Calculated properties

crystal & case & theory & remark & result \\
\hline
neutral H atom interacting with a neutral N atom in vacuum & lowest state found, classical two-body scattering using the repulsive portion of V(R), COM collision energy & scalar-relativistic ωB97M-V & not checked against measurements & diffusion cross section at 100 eV 0.379 Å²; diffusion cross section at 300 eV 0.142 Å²; diffusion cross section at 1000 eV 0.0333 Å² \\
O-deficient t-Hf₀.₅Zr₀.₅O₂ (P42/nmc) with 3.12% of O sites vacant and uncompensated & in-plane cell vectors of the polar phase's (111) plane scaled by -2% biaxial strain, own orientation of lowest energy, one special quasi-random Hf₁₆Zr₁₆O₆₂ cell & r²SCAN+rVV10 & the tetragonal cell is distorted, and is tetragonal only on average; the atoms moved further after the cell was relaxed, which leaves some stress & average Born effective charge of Hf 5.34 e; average Born effective charge of Zr 5.09 e; average Born effective charge of O -2.69 e \\
amorphous indium-zinc oxide (5:1 In:Zn) & In atom (bonded to 6 O; to 5 O without the defect; 2.64 Å from the defect) at interstitial H (charge -1; as a hydroxyl; nearest metals Zn at 2.5 Å, In at 2.6 Å, In at 2.8 Å, In at 2.9 Å and In at 2.9 Å) & DFT (r2SCAN) & such values missed their lab check, which had only other elements; a learned potential made the glass; it may ionize in a larger cell; metals trap two of the electrons, and in HSE06 such forms are almost never as stable as charge +1; includes a lasting rearrangement of the glass & ¹¹⁵In nuclear quadrupole coupling constant (C_Q) 136 MHz; quadrupolar asymmetry 0.41 \\
uncovered W(100) substrate & one impact of a neutral 8 eV He atom, 0° off-normal, 0 K slab, initial line of flight 1.65 and 1.80 Å from two W atoms of the top layer, depth z positive into the slab from the outermost host atom & r²SCAN molecular dynamics & one trajectory, not a mean & projectile dNN (t = 22.4 fs) 1.40 Å; projectile dNN (t = 28.7 fs) 1.86 Å; projectile dNN (t = 33 fs) 2.09 Å; projectile dNN (t = 36.7 fs) 2.37 Å; projectile dNN (t = 43.8 fs) 3.03 Å; projectile dNN (t = 47.3 fs) 3.49 Å \\
gaseous SiH3(NMe2) & - & PBE0-D3(BJ) & - & permanent dipole moment 0.99 D; highest occupied molecular orbital eigenvalue, ε_HOMO -6.41 eV; calculated HOMO/LUMO gap, ΔEH-L 6.18 eV; ZPE 281.1 kJ/mol; standard entropy S° at 298 K 327 J/(mol K); harmonic wavenumber of the strongest infrared band 968 cm-1 \\
single Sb atom on freestanding pristine monolayer 1T-PtSe₂ & - & r²SCAN+rVV10 & not checked against measurements; a trap on the path costs more to leave & barrier to cross the sheet from its landing position 2.21 eV \\
Pca2_1 HfO₂ (011) slab in vacuum (8 cation layers) & polarization axis c, -3% applied biaxial strain, 1 OH⁻ bound to the positively poled surface and as many H⁺ to the negatively poled one per 35 Å² cell & r²SCAN on r²SCAN+rVV10 geometries & not checked against measurements & energy of the corresponding bulk at the same strain with respect to unstrained monoclinic (P21/c) bulk 153.5 meV per cation \\
gaseous TeS2⁺ & doublet, rearranged, cation of: tellurium disulfide & ωB97X-D3(BJ) & - & harmonic frequency 1 of 3 (lowest to highest) 301 cm-1; harmonic frequency 2 of 3 (lowest to highest) 366 cm-1; harmonic frequency 3 of 3 (lowest to highest) 567 cm-1 \\